DFT results

Calculations on GeC (space group R3m) with PET-OMAD-S (machine-learned potential) yield an enthalpy of formation of 0.36 eV per atom.
With rev-vdW-DF2, we obtain for Ta2NbMoSe8 (space group No. 25) a N(E) within ~0.4 eV of EF of 0.628 states/eV per atom.